Calculated properties

According to transition-state theory with Eckart tunneling on ωB97M-V//ωB97X-D3(BJ), NiCl₂ + GeH₄ → NiHCl + GeH₃Cl (gas-phase ligand exchange) (remark: not checked against measurements) has a base-10 logarithm of the high-pressure-limit probability of reaction per collision at 100 °C of -12.1, a base-10 logarithm of the high-pressure-limit probability of reaction per collision at 200 °C of -10.0, a base-10 logarithm of the high-pressure-limit probability of reaction per collision at 300 °C of -8.7 and a base-10 logarithm of the high-pressure-limit probability of reaction per collision at 400 °C of -7.7.
According to transition-state theory with Eckart tunneling on ωB97M-V//ωB97X-D3(BJ), the gas-phase protolysis HfF4 + CH3CH(CH3)OH → Hf(CH3CH(CH3)O)F3 + HF (remark: this method missed its lab check on rates; overstated, as the saddle lies below the reactants) has a base-10 logarithm of the high-pressure-limit probability of reaction per collision at 100 °C of -4.2, a base-10 logarithm of the high-pressure-limit probability of reaction per collision at 200 °C of -4.3, a base-10 logarithm of the high-pressure-limit probability of reaction per collision at 300 °C of -4.5 and a base-10 logarithm of the high-pressure-limit probability of reaction per collision at 400 °C of -4.7.
At the transition-state theory with Eckart tunneling on ωB97M-V//ωB97X-D3(BJ) level, GeH₃Cl + SiH₄ → GeH₄ + SiH₃Cl (gas-phase ligand exchange) (remark: not checked against measurements) shows a base-10 logarithm of the high-pressure-limit probability of reaction per collision at 100 °C of -28.8, a base-10 logarithm of the high-pressure-limit probability of reaction per collision at 200 °C of -23.3, a base-10 logarithm of the high-pressure-limit probability of reaction per collision at 300 °C of -19.7 and a base-10 logarithm of the high-pressure-limit probability of reaction per collision at 400 °C of -17.1.
According to transition-state theory with Eckart tunneling on ωB97M-V//ωB97X-D3(BJ), the gas-phase reaction Hf(CH3O)3Cp + Si(OH)2(OSiH3)2 → Hf(OSi(OH)(OSiH3)2)(CH3O)2Cp + CH3OH (second reactant: a molecular model of a geminal silanol; surface modeled: silica) (remark: not checked against measurements; overstated, as the saddle lies below the reactants) has a base-10 logarithm of the high-pressure-limit probability of reaction per collision at 100 °C of -2.2.
At the transition-state theory with Eckart tunneling on ωB97M-V//ωB97X-D3(BJ) level, the gas-phase ligand exchange MoO2(acac)2 + SiH3N(CH3)2 → MoO2(N(CH3)2)(acac) + SiH3OC(CH3)(CHC(CH3)(O)) (acac: acetylacetonate) (remark: not checked against measurements) shows a base-10 logarithm of the high-pressure-limit probability of reaction per collision at 100 °C of -17.7, a base-10 logarithm of the high-pressure-limit probability of reaction per collision at 200 °C of -15.7, a base-10 logarithm of the high-pressure-limit probability of reaction per collision at 300 °C of -14.4 and a base-10 logarithm of the high-pressure-limit probability of reaction per collision at 400 °C of -13.4.
According to transition-state theory with Eckart tunneling on ωB97M-V//ωB97X-D3(BJ), the gas-phase protolysis MoH2(EtCp)2 + HCOOH → MoH(EtCp)2(HCOO) + H2 (remark: this method missed its lab check on rates) has a base-10 logarithm of the high-pressure-limit probability of reaction per collision at 100 °C of -24.3, a base-10 logarithm of the high-pressure-limit probability of reaction per collision at 200 °C of -20.3, a base-10 logarithm of the high-pressure-limit probability of reaction per collision at 300 °C of -17.7 and a base-10 logarithm of the high-pressure-limit probability of reaction per collision at 400 °C of -15.8.
At the transition-state theory with Eckart tunneling on ωB97M-V//ωB97X-D3(BJ) level, the gas-phase protolysis Sc(Me-amd)Cp2 + N2H4 → Sc(Me-amd)(NH2NH)Cp + CpH (Me-amd: N,N'-dimethylacetamidinate) (remark: this method missed its lab check on rates) shows a base-10 logarithm of the high-pressure-limit probability of reaction per collision at 100 °C of -19.5, a base-10 logarithm of the high-pressure-limit probability of reaction per collision at 200 °C of -16.8, a base-10 logarithm of the high-pressure-limit probability of reaction per collision at 300 °C of -14.9 and a base-10 logarithm of the high-pressure-limit probability of reaction per collision at 400 °C of -13.5.
At the transition-state theory with Eckart tunneling on ωB97M-V//ωB97X-D3(BJ) level, the gas-phase ligand exchange HfH3F + SiH4 → HfH4 + SiH3F (remark: not checked against measurements) shows a base-10 logarithm of the high-pressure-limit probability of reaction per collision at 100 °C of -18.4, a base-10 logarithm of the high-pressure-limit probability of reaction per collision at 200 °C of -14.9, a base-10 logarithm of the high-pressure-limit probability of reaction per collision at 300 °C of -12.8 and a base-10 logarithm of the high-pressure-limit probability of reaction per collision at 400 °C of -11.3.
At the transition-state theory with Eckart tunneling on ωB97M-V//ωB97X-D3(BJ) level, the gas-phase ligand exchange Ta((CH3)3CN)(N(CH3)2)3 + BCl3 → Ta((CH3)3CN)(N(CH3)2)2Cl + BCl2N(CH3)2 (remark: not checked against measurements; in ωB97M-V at 300 °C it's limited by collisions, so only an upper bound; overstated, as the saddle lies below the reactants) shows a base-10 logarithm of the high-pressure-limit probability of reaction per collision at 100 °C of 0.0, a base-10 logarithm of the high-pressure-limit probability of reaction per collision at 200 °C of 0.0, a base-10 logarithm of the high-pressure-limit probability of reaction per collision at 300 °C of 0.0 and a base-10 logarithm of the high-pressure-limit probability of reaction per collision at 400 °C of 0.0.
At the transition-state theory with Eckart tunneling on ωB97M-V//ωB97X-D3(BJ) level, the gas-phase reaction between RhCl₃ and GeH₂ yielding the insertion product Rh(GeH₂Cl)Cl₂ (remark: this method missed its lab check on rates; in ωB97M-V at 300 °C it's limited by collisions, so only an upper bound; a ground state's spin is unsure; needs a change of spin, so may be far slower; overstated, as the saddle lies below the reactants; may be far slower at low pressure) shows a decadic logarithm of the fraction of reactive collisions for the singlet pathway in the infinite-pressure limit at 100 °C of 0.0, a decadic logarithm of the fraction of reactive collisions for the singlet pathway in the infinite-pressure limit at 200 °C of 0.0, a decadic logarithm of the fraction of reactive collisions for the singlet pathway in the infinite-pressure limit at 300 °C of 0.0 and a decadic logarithm of the fraction of reactive collisions for the singlet pathway in the infinite-pressure limit at 400 °C of 0.0.
At the transition-state theory with Eckart tunneling on ωB97M-V//ωB97X-D3(BJ) level, SiHCl₂CH₃ + Al(CH₃)₃ → SiCl₂(CH₃)₂ + AlH(CH₃)₂ (gas-phase ligand exchange) (remark: not checked against measurements) shows a base-10 logarithm of the high-pressure-limit probability of reaction per collision at 100 °C of -18.7, a base-10 logarithm of the high-pressure-limit probability of reaction per collision at 200 °C of -16.1, a base-10 logarithm of the high-pressure-limit probability of reaction per collision at 300 °C of -14.4 and a base-10 logarithm of the high-pressure-limit probability of reaction per collision at 400 °C of -13.2.
At the transition-state theory with Eckart tunneling on ωB97M-V//ωB97X-D3(BJ) level, the gas-phase oxidative addition WCp2 + SiH2Cl2 → WH(SiHCl2)Cp2 (remark: this method missed its lab check on rates; part of the path wasn't followed, so the barrier may be higher; needs a change of spin, so may be far slower; overstated, as the saddle lies below the reactants; may be far slower at low pressure; strong spin-orbit coupling is left out) shows a base-10 logarithm of the probability of reaction per collision on the triplet surface at 100 °C in the high-pressure limit of -6.3, a base-10 logarithm of the probability of reaction per collision on the triplet surface at 200 °C in the high-pressure limit of -6.1, a base-10 logarithm of the probability of reaction per collision on the triplet surface at 300 °C in the high-pressure limit of -6.0 and a base-10 logarithm of the probability of reaction per collision on the triplet surface at 400 °C in the high-pressure limit of -5.9.
At the transition-state theory with Eckart tunneling on ωB97M-V//ωB97X-D3(BJ) level, the gas-phase protolysis TaH3Cp2 + HCOOH → TaH2(HCOO)Cp2 + H2 (remark: this method missed its lab check on rates) shows a base-10 logarithm of the high-pressure-limit probability of reaction per collision at 100 °C of -18.5, a base-10 logarithm of the high-pressure-limit probability of reaction per collision at 200 °C of -15.7, a base-10 logarithm of the high-pressure-limit probability of reaction per collision at 300 °C of -13.8 and a base-10 logarithm of the high-pressure-limit probability of reaction per collision at 400 °C of -12.5.